{"compound": "ZnTi(BO3)2", "space_group": "P2_1/c, No. 14", "method": "r²SCAN with HSE06 band edges", "remark": "only lower bounds", "p-type pinning energy E_pin(p) − E_VBM [eV]": 1.99, "n-type doping limit below the CBM [eV]": 0.05}
{"compound": "RbNdMo2O8", "space_group": "Pbcn, No. 60", "method": "r²SCAN with HSE06 band edges", "remark": "only lower bounds", "p-type pinning energy E_pin(p) − E_VBM [eV]": 1.88}
{"compound": "Ga2Te5", "space_group": "I4/m, No. 87", "method": "r²SCAN+rVV10 with HSE06 band edges", "p-type pinning energy E_pin(p) − E_VBM [eV]": 0.18, "n-type doping limit below the CBM [eV]": 0.37}
{"compound": "Cu2HgGeSe2S2", "space_group": "C2", "method": "r²SCAN with HSE06 band edges", "p-type pinning energy E_pin(p) − E_VBM [eV]": 0.03, "n-type doping limit below the CBM [eV]": 0.10}
{"compound": "RbNaZn2P2", "space_group": "P-3m1", "method": "r²SCAN with HSE06 band edges", "p-type pinning energy E_pin(p) − E_VBM [eV]": -0.70, "n-type doping limit below the CBM [eV]": -0.15}
{"compound": "Sr2Si2Se5", "space_group": "P2_1/c, No. 14", "method": "r²SCAN+rVV10 with HSE06 band edges", "p-type pinning energy E_pin(p) − E_VBM [eV]": 0.44, "n-type doping limit below the CBM [eV]": 0.88}
{"compound": "scheelite-type ScVO4", "space_group": "I41/a", "method": "r²SCAN with HSE06 band edges", "remark": "only lower bounds", "p-type pinning energy E_pin(p) − E_VBM [eV]": 1.58, "n-type doping limit below the CBM [eV]": 0.28}
{"compound": "Rb3Ac2BiS6", "space_group": "C2/m, No. 12", "method": "r²SCAN+rVV10 with HSE06 band edges", "p-type pinning energy E_pin(p) − E_VBM [eV]": 0.88, "n-type doping limit below the CBM [eV]": 1.43}
{"compound": "Ba4Hf3O10", "space_group": "I4/mmm", "method": "r²SCAN with HSE06 band edges", "p-type pinning energy E_pin(p) − E_VBM [eV]": 0.81, "n-type doping limit below the CBM [eV]": 0.06}
{"compound": "MgInAlTe4", "space_group": "I-4, No. 82", "method": "r²SCAN+rVV10 with HSE06 band edges", "p-type pinning energy E_pin(p) − E_VBM [eV]": 0.81, "n-type doping limit below the CBM [eV]": 0.47}
{"compound": "Hf3ZrO8", "space_group": "P-1, No. 2", "method": "r²SCAN with HSE06 band edges", "remark": "only lower bounds", "p-type pinning energy E_pin(p) − E_VBM [eV]": 0.94, "n-type doping limit below the CBM [eV]": -0.11}
{"compound": "AgCd2InSe4", "space_group": "I-42m, No. 121", "method": "r²SCAN+rVV10 with HSE06 band edges", "p-type pinning energy E_pin(p) − E_VBM [eV]": 0.49, "n-type doping limit below the CBM [eV]": -0.14}
{"compound": "CdZn3O4", "space_group": "Pmn2_1, No. 31", "method": "r²SCAN with HSE06 band edges", "p-type pinning energy E_pin(p) − E_VBM [eV]": 0.17, "n-type doping limit below the CBM [eV]": -1.74}
{"compound": "RbBaScSi3O9", "space_group": "P2_1/c, No. 14", "method": "r²SCAN with HSE06 band edges", "remark": "only lower bounds", "p-type pinning energy E_pin(p) − E_VBM [eV]": 1.46, "n-type doping limit below the CBM [eV]": 1.71}
{"compound": "CaMg2N2", "space_group": "P-3m1", "method": "r²SCAN with HSE06 band edges", "p-type pinning energy E_pin(p) − E_VBM [eV]": 0.21, "n-type doping limit below the CBM [eV]": 0.28}
{"compound": "OII-HfO2", "method": "r²SCAN with HSE06 band edges", "p-type pinning energy E_pin(p) − E_VBM [eV]": 1.22, "n-type doping limit below the CBM [eV]": -0.32}
{"compound": "Ta9VO25", "space_group": "I-4, No. 82", "method": "r²SCAN with HSE06 band edges", "remark": "only lower bounds", "p-type pinning energy E_pin(p) − E_VBM [eV]": 1.61}
{"compound": "Sr2GaTaO6", "space_group": "I4/m, No. 87", "method": "r²SCAN with HSE06 band edges", "p-type pinning energy E_pin(p) − E_VBM [eV]": 1.59, "n-type doping limit below the CBM [eV]": 1.44}
{"compound": "MgPSeS2", "space_group": "C2/m, No. 12", "method": "r²SCAN+rVV10 with HSE06 band edges", "p-type pinning energy E_pin(p) − E_VBM [eV]": 0.36, "n-type doping limit below the CBM [eV]": 1.14}
{"compound": "Ti2Pt2SnSi", "space_group": "Pm, No. 6", "method": "r²SCAN with HSE06 band edges", "p-type pinning energy E_pin(p) − E_VBM [eV]": -0.26, "n-type doping limit below the CBM [eV]": -0.03}
{"compound": "LaTaO4", "space_group": "Cmc2_1, No. 36", "method": "r²SCAN with HSE06 band edges", "remark": "The perfect crystal gains by a distortion that a defect or a carrier set off in another calculation, so it is probably unstable at 0 K, and these numbers are for the undistorted form", "p-type pinning energy E_pin(p) − E_VBM [eV]": 1.66}
{"compound": "Ag2MgSiTe4", "space_group": "I-42m, No. 121", "method": "r²SCAN+rVV10 with HSE06 band edges", "p-type pinning energy E_pin(p) − E_VBM [eV]": 0.10, "n-type doping limit below the CBM [eV]": 0.85}
{"compound": "MgCd3Te4", "space_group": "Amm2, No. 38", "method": "r²SCAN+rVV10 with HSE06 band edges", "p-type pinning energy E_pin(p) − E_VBM [eV]": -0.01, "n-type doping limit below the CBM [eV]": -0.15}
{"compound": "Sr2RhSbO6", "space_group": "P2_1/c, No. 14", "method": "r²SCAN with HSE06 band edges", "p-type pinning energy E_pin(p) − E_VBM [eV]": 0.77, "n-type doping limit below the CBM [eV]": 0.13}